Simulation summary

crystal; symmetry; functional; result; experimental value
La₂PtSi₂; #8; DFT-r2SCAN; "D_calc 7.37 g/cm^3; formation energy ΔEcp relative to the most competing phases 28 meV atom⁻¹; cohesive energy of the solid 5.63 eV atom⁻¹; DOS at the Fermi level 0.52 per eV per atom"; -
Fe₂O₃; #166; r2SCAN+U; D_calc 4.84 g/cm^3; Fe2O3 (α, R-3c): density 5.24 g/cm³ (mineral)
BaP₂Pd; #63; DFT-r2SCAN; "D_calc 5.52 g/cm^3; cohesive energy of the solid 4.17 eV atom⁻¹; DOS at the Fermi level 0.08 per eV per atom"; -
Co₂F₁₀Mn₃; #12; r2SCAN+U; "D_calc 4.18 g/cm^3; formation energy ΔEcp relative to the most competing phases 22 meV atom⁻¹"; -
AlCaN₃Si; #4; DFT-r2SCAN; "D_calc 3.25 g/cm^3; formation energy ΔEcp relative to the most competing phases -27 meV atom⁻¹; cohesive energy of the solid 5.64 eV atom⁻¹"; AlCaN3Si (Cmc21): density 3.26 g/cm³ (Eu2+-activated phosphor)
CoCsO₂; #15; r2SCAN+U; "D_calc 4.81 g/cm^3; formation energy ΔEcp relative to the most competing phases -24 meV atom⁻¹"; -
AlCoO₃; #161; r2SCAN+U; "D_calc 5.22 g/cm^3; formation energy ΔEcp relative to the most competing phases 23 meV atom⁻¹"; -
Cl₄CuFe; #112; r2SCAN+U; "D_calc 2.91 g/cm^3; formation energy ΔEcp relative to the most competing phases 57 meV atom⁻¹"; -
Ta5B3N; P21/m; DFT-r2SCAN; "D_calc 14.69 g/cm^3; formation energy ΔEcp relative to the most competing phases 48 meV atom⁻¹; cohesive energy of the solid 7.90 eV atom⁻¹; DOS at the Fermi level 0.24 per eV per atom"; -
ordered Hf₀.₂Ti₀.₈P; #166; DFT-r2SCAN; "D_calc 5.45 g/cm^3; formation energy ΔEcp relative to the most competing phases 34 meV atom⁻¹; cohesive energy of the solid 5.51 eV atom⁻¹; DOS at the Fermi level 0.62 per eV per atom"; -
BaF₈Xe; #82; DFT-r2SCAN; "D_calc 3.93 g/cm^3; formation energy ΔEcp relative to the most competing phases 18 meV atom⁻¹; cohesive energy of the solid 2.62 eV atom⁻¹"; -
Na₄O₃Sn; #2; DFT-PBE; "D_calc 2.98 g/cm^3; formation energy ΔEcp relative to the most competing phases 14 meV atom⁻¹; cohesive energy of the solid 3.48 eV atom⁻¹"; -
CsGa₂Li₂Sn₂; #166; DFT-r2SCAN; "D_calc 4.73 g/cm^3; cohesive energy of the solid 2.65 eV atom⁻¹; DOS at the Fermi level 0.25 per eV per atom"; -
Cs2NaLaAs2; Ibam; DFT-r2SCAN; "D_calc 4.14 g/cm^3; cohesive energy of the solid 2.94 eV atom⁻¹"; -
CoO₇Sr₂Ti₂; #63; r2SCAN+U; D_calc 4.65 g/cm^3; -
Li7VF9; Cm; r2SCAN+U; "D_calc 2.92 g/cm^3; formation energy ΔEcp relative to the most competing phases 44 meV atom⁻¹"; -
imiterite (Ag₂HgS₂); #14; DFT-r2SCAN; "D_calc 7.69 g/cm^3; formation energy ΔEcp relative to the most competing phases 7 meV atom⁻¹; cohesive energy of the solid 2.59 eV atom⁻¹"; density 7.846 g/cm³ (imiterite, calculated from cell, X-ray)
YInBr4; I41/a; optB86b-vdW; "D_calc 4.22 g/cm^3; formation energy ΔEcp relative to the most competing phases 116 meV atom⁻¹"; -
AuCu₂Pd₂; #129; DFT-r2SCAN; "D_calc 12.67 g/cm^3; cohesive energy of the solid 3.99 eV atom⁻¹; DOS at the Fermi level 0.29 per eV per atom"; -
phase III KNO₃; -; DFT-r2SCAN; "D_calc 2.22 g/cm^3; formation energy ΔEcp relative to the most competing phases -268 meV atom⁻¹; cohesive energy of the solid 3.89 eV atom⁻¹"; KNO3 (Pnma): density 2.109 g/cm³ (specific gravity), cohesive energy 1804.1 kJ/mol (enthalpy of atomisation at 298.15 K)
CsO₃Ru; #187; DFT-r2SCAN; "D_calc 5.20 g/cm^3; cohesive energy of the solid 4.50 eV atom⁻¹"; -
PdRaRuSb₂; #129; DFT-r2SCAN; "D_calc 8.56 g/cm^3; cohesive energy of the solid 3.98 eV atom⁻¹; DOS at the Fermi level 0.599 per eV per atom"; -
AcPRh; #194; r2SCAN+rVV10; "D_calc 9.11 g/cm^3; cohesive energy of the solid 5.70 eV atom⁻¹; DOS at the Fermi level 0.689 per eV per atom"; -
C3Se2Cl4; P21/m; r2SCAN+D4; "D_calc 2.87 g/cm^3; formation energy ΔEcp relative to the most competing phases 258 meV atom⁻¹"; -
As₂CoTi₂; #224; DFT-PBE; "D_calc 6.09 g/cm^3; formation energy ΔEcp relative to the most competing phases 302 meV atom⁻¹; cohesive energy of the solid 4.88 eV atom⁻¹; DOS at the Fermi level 0.36 per eV per atom"; -
MgNi₄Y; #216; DFT-r2SCAN; "D_calc 6.91 g/cm^3; formation energy ΔEcp relative to the most competing phases -41 meV atom⁻¹; cohesive energy of the solid 4.41 eV atom⁻¹; DOS at the Fermi level 0.60 per eV per atom"; -
MgSe₄SnTl₂; #121; r2SCAN+rVV10; "D_calc 6.54 g/cm^3; formation energy ΔEcp relative to the most competing phases -6 meV atom⁻¹; cohesive energy of the solid 3.33 eV atom⁻¹"; -
Ba3Y2Fe3O12; P1; r2SCAN+U; "D_calc 5.76 g/cm^3; formation energy ΔEcp relative to the most competing phases 65 meV atom⁻¹"; -
In₇Pt₂Sm; #139; DFT-r2SCAN; "D_calc 9.66 g/cm^3; formation energy ΔEcp relative to the most competing phases -14 meV atom⁻¹; DOS at the Fermi level 0.27 per eV per atom"; -
AuCl₆Cs₂Li; #12; r2SCAN+rVV10; "D_calc 4.09 g/cm^3; formation energy ΔEcp relative to the most competing phases 23 meV atom⁻¹; cohesive energy of the solid 3.08 eV atom⁻¹"; -
Ag₂GeS₃; #9; DFT-r2SCAN; "D_calc 4.89 g/cm^3; formation energy ΔEcp relative to the most competing phases -6 meV atom⁻¹; cohesive energy of the solid 3.38 eV atom⁻¹"; Ag2GeS3 (orthorhombic, Cmc21): density 4.828 g/cm³ (calculated from lattice parameters, X-ray)
O₃OsPb; #227; DFT-r2SCAN; "D_calc 10.70 g/cm^3; cohesive energy of the solid 5.02 eV atom⁻¹; DOS at the Fermi level 0.47 per eV per atom"; -